{"formula": "Na2Tl3AgCl6", "sg": "C2/m", "xc": "r2SCAN+rVV10", "centre of gravity of the occupied Cl 3p states with respect to the top of the valence band [eV]": -2.42}
{"formula": "TlCrI₄ (thallium chromium iodide)", "sg": "C2/c", "xc": "r2SCAN+U+rVV10", "centre of gravity of the occupied I 5p states with respect to the top of the valence band [eV]": -1.96}
{"formula": "Rb₅TlI₆ (rubidium thallium iodide)", "sg": "C2/m", "xc": "r2SCAN+rVV10", "centre of gravity of the occupied I 5p states with respect to the top of the valence band [eV]": -0.87}
{"formula": "Tl3Sc3ZrTe8", "sg": "R-3m", "xc": "r2SCAN+rVV10", "centre of gravity of the occupied Zr 4d states with respect to the top of the valence band [eV]": -3.16, "Te 5s electron count per atom (filled states)": 1.7, "centre of gravity of the occupied Te 5s states with respect to the top of the valence band [eV]": -11.40, "Te 5p electron count per atom (filled states)": 4.6, "centre of gravity of the occupied Te 5p states with respect to the top of the valence band [eV]": -2.90}